{"formula": "intermetallic Y3Pd2AuIn3", "sg": "P-62m", "xc": "DFT (r2SCAN)", "states at the Fermi level [per eV per atom]": 0.57}
{"formula": "intermetallic TiIrPtZn", "sg": "F-43m", "xc": "DFT (r2SCAN)", "states at the Fermi level [per eV per atom]": 0.77}
{"formula": "intermetallic Zr3TiCu2", "sg": "P4mm", "xc": "DFT (r2SCAN)", "states at the Fermi level [per eV per atom]": 0.54}
{"formula": "Zr3RhPt2Zn2Al", "sg": "Amm2", "xc": "DFT (r2SCAN)", "states at the Fermi level [per eV per atom]": 0.57}